formula	space group	theory	result
Cs4P3	Cmcm	r2SCAN+rVV10	energy above hull (E_hull) 1 meV atom⁻¹; cohesive energy (E_coh) 2.52 eV/atom; calculated density 4.06 g/cm^3
NbPd4Ta	Pmmm	r2SCAN meta-GGA	wavelength of the dip in R(λ) 520 nm; R_min at the reflectivity dip 50 %
BaCeSi2Zn2	P-3m1	r2SCAN meta-GGA	Zn 3d PDOS per atom integrated over occupied states 9.9; EF-referenced center of mass of the occupied Zn 3d partial DOS -7.57 eV; Si 3p PDOS per atom integrated over occupied states 3.8; EF-referenced center of mass of the occupied Si 3p partial DOS -2.20 eV
BPSe4	I-4	r2SCAN meta-GGA	calculated logarithmic volume derivative of the minimum direct bandgap -0.58 eV; bulk modulus 31.3 GPa